Calculated properties

tetragonal perovskite TiPbO3 by PBEsol → energy relative to the I4/m phase -14.91 meV per atom